Formula; Symmetry; System; Method; Remark; Initial-state O 1s core-level binding-energy shift relative to the perfect crystal (single atom 1.4 Å from the defect center, lower value of the 2 inequivalent sites at that distance) [eV]; Initial-state ΔE_B(O 1s) w.r.t. perfect crystal (one atom at r = 1.4 Å from defect center, higher-valued of 2 site types at this r) [eV]; ΔE_B(O 1s) w.r.t. perfect bulk (initial-state approx., 1 atom, 2.4 Å from defect center) [eV]; ΔE_B(O 1s) w.r.t. perfect bulk (initial-state approx., 1 atom, 2.7 Å from defect center) [eV]; ΔE_B(O 1s) w.r.t. perfect bulk (initial-state approx., 1 atom, 2.8 Å from defect center) [eV]; ΔE_B(O 1s) w.r.t. perfect bulk (initial-state approx., 1 atom, 3.0 Å from defect center) [eV]
monoclinic zirconium(IV) oxide; P2₁/c, #14; substitutional La impurity at the Zr site neighboring a substitutional Si impurity at the Zr site, in the q = -1 charge state; r²SCAN; such values missed their lab check; 0.04; 0.13; 0.24; -0.19; -0.54; 0.23